Computed values

BaHg3Sb (I4mm, No. 107)
functional: r2SCAN+rVV10
interband contribution to ε_2 at 3 eV: 13
interband contribution to ε_2 at 5 eV: 5.1

Ca3AgIn3Si2 (P-62m, No. 189)
functional: DFT (r2SCAN)
interband contribution to ε_2 at 3 eV: 15
interband contribution to ε_2 at 5 eV: 4.8